First-principles data

HNMe2 adsorbed on Si(100)-(2×1), with one Cl on each dimer atom, adsorbed as the whole molecule, 0.85 per square nanometre / ωB97M-V//r2SCAN+rVV10 (remark: not checked against measurements) / adsorption energy (negative if bound) -0.28 eV
SiF$_{4}$ on the rutile SnO$_{2}$ (110) surface, bare, adsorbed as the whole molecule, 0.78 per square nanometre / rev-vdW-DF2//r2SCAN+rVV10 (remark: not checked against measurements; depends on the slab's thickness; at best metastable, as a reacted form is lower in r2SCAN+rVV10) / adsorption energy (negative if bound) -0.60 eV
HfCl4 adsorbed on bare InP(110), coverage 0.68 per nm², intact / RPA@PBEsol//r2SCAN+rVV10 (remark: not checked against measurements) / adsorption energy (negative if bound) -1.30 eV
ruthenocene (RuCp2) on the adsorbate-free Pd(111) surface, adsorbed as the whole molecule, 0.95 per square nanometre / r2SCAN+rVV10 (remark: this method missed its lab check) / adsorption energy (negative if bound) -1.27 eV
chlorine adatom on the aluminum-terminated RuAl(100) surface / rev-vdW-DF2 (remark: this method missed its lab check) / adsorption energy (negative if bound) -4.21 eV / formation energy (against HCl(g) and H2(g)) -1.93 eV
adsorbed HBr on the hydroxylated (-111) surface of monoclinic ZrO$_{2}$, with 4.5 bridging OH groups per nm², adsorbed as the whole molecule, 0.75 per square nanometre / RPBE-D3//r2SCAN+rVV10 (remark: not checked against measurements; at best metastable, as a reacted form is lower in r2SCAN+rVV10) / adsorption energy (negative if bound) -0.31 eV
Ti(NMe2)4 adsorbed on Ru(0001), with a full layer of H in fcc hollows, adsorbed as the whole molecule, 0.99 per square nanometre / r2SCAN+rVV10 (remark: not checked against measurements; at best metastable, as a reacted form is lower in r2SCAN+rVV10) / adsorption energy (negative if bound) -0.96 eV
SiHMe3 adsorbed on bare anatase TiO2(101), adsorbed as the whole molecule, 0.86 per square nanometre / RPBE-D3//r2SCAN+rVV10 (remark: not checked against measurements) / adsorption energy (negative if bound) -0.72 eV
Hf(NEtMe)4 adsorbed on bare Ir(111), adsorbed as the whole molecule, 0.63 per square nanometre / rev-vdW-DF2 (remark: the same calculation in r2SCAN+rVV10 missed its lab check) / adsorption energy (negative if bound) -3.05 eV
Ge(OMe)4 adsorbed on hydroxylated α-Al2O3(0001), with 15.3 bridging OH per nm², adsorbed as the whole molecule, 0.73 per square nanometre / rev-vdW-DF2//r2SCAN+rVV10 (remark: not checked against measurements) / adsorption energy (negative if bound) -0.87 eV
(CH3)3CNH2 adsorbed on Si-terminated Mo5Si3(110) / optB88-vdW//rev-vdW-DF2 (remark: the same calculation in rev-vdW-DF2 missed its lab check) / adsorption energy (negative if bound) -1.11 eV / formation energy (against CH4(g), NH3(g) and H2(g)) 1.49 eV
H$_{2}$S on clean hexagonal La$_{2}$O$_{3}$(0001), adsorbed as the whole molecule, 0.83 per square nanometre / ωB97M-V//r2SCAN+rVV10 (remark: not checked against measurements; at best metastable, as a reacted form is lower in r2SCAN+rVV10) / adsorption energy (negative if bound) -0.38 eV
HF adsorbed on the clean p(2×2) Si$_{0.5}$Ge$_{0.5}$(100) surface with buckled dimers, adsorbed as the whole molecule, 0.82 per square nanometre / ωB97M-V//r2SCAN+rVV10 (remark: the same calculation in r2SCAN+rVV10 missed its lab check; one random arrangement of the alloy) / adsorption energy (negative if bound) -0.39 eV
aniline adsorbed on α-cristobalite SiO2(101) with 4.9 Si-CH3 per nm², adsorbed as the whole molecule, 0.61 per square nanometre / RPBE-D3//r2SCAN+rVV10 (remark: not checked against measurements) / adsorption energy (negative if bound) -0.56 eV
Cl2 adsorbed on bare MgO(100), coverage 0.71 per nm², intact / ωB97M-V//r2SCAN+rVV10 (remark: not checked against measurements) / adsorption energy (negative if bound) -0.32 eV
EtCOOH adsorbed on a free monolayer of MoS2, adsorbed as the whole molecule, 0.72 per square nanometre / r2SCAN+rVV10 (remark: not checked against measurements) / adsorption energy (negative if bound) -0.38 eV
Hf(NEtMe)4 adsorbed on bare β-Ga2O3(010), adsorbed as the whole molecule, 0.49 per square nanometre / rev-vdW-DF2//r2SCAN+rVV10 (remark: not checked against measurements; partly dissociated, with a bond stretched by over 18%; the surface is metastable, as it has a lower form; a bond of the surface opens) / adsorption energy (negative if bound) -4.40 eV
SiBr$_{2}$(CH$_{3}$)$_{2}$_ads on molybdenum (110) / optB88-vdW//rev-vdW-DF2 (remark: the same calculation in rev-vdW-DF2 missed its lab check) / adsorption energy (negative if bound) -1.01 eV / formation energy (against CH4(g), SiH4(g), HBr(g) and H2(g)) -2.42 eV
SiH$_{3}$I on Si-terminated CoSi$_{2}$(111) / RPBE//rev-vdW-DF2 (remark: the same calculation in rev-vdW-DF2 missed its lab check) / adsorption energy (negative if bound) 0.16 eV / formation energy (against SiH4(g), HI(g) and H2(g)) -0.45 eV
Cl_ad on the N/Ti-terminated (100) facet of TiN / RPBE//rev-vdW-DF2 (remark: the same calculation in rev-vdW-DF2 missed its lab check) / adsorption energy (negative if bound) -3.62 eV / formation energy (against HCl(g) and H2(g)) -1.42 eV
HfBr$_{4}$ on a β-Si$_{3}$N$_{4}$(0001) substrate with NH$_{2}$ and NH areal densities of 6.0 and 6.0 nm⁻², respectively, adsorbed as the whole molecule, 0.67 per square nanometre / ωB97M-V//r2SCAN+rVV10 (remark: not checked against measurements) / adsorption energy (negative if bound) -1.37 eV
adsorbed Nb[N(CH$_{3}$)$_{2}$]5 on the silicon-terminated (10-12) surface of NbSi$_{2}$ / rev-vdW-DF2 (remark: this method missed its lab check) / adsorption energy (negative if bound) -0.97 eV / formation energy (against Nb(s), CH4(g), NH3(g) and H2(g)) 8.01 eV
Hf(NEtMe)4 adsorbed on fluorinated wurtzite ZnO(10-10), with 11.9 F per nm², adsorbed as the whole molecule, 0.50 per square nanometre / r2SCAN+rVV10 (remark: not checked against measurements; the surface is metastable, as it has a lower form; a bond of the surface opens) / adsorption energy (negative if bound) -2.98 eV
atomic F on mono-H-terminated Ge(110), areal density of adsorbates: 0.74 nm⁻² / r2SCAN+rVV10 (remark: not checked against measurements; at best metastable, as a reacted form is lower in r2SCAN+rVV10; a bond of the surface opens) / adsorption energy (negative if bound) -2.83 eV / adsorption energy (against half a free F2 molecule) -1.97 eV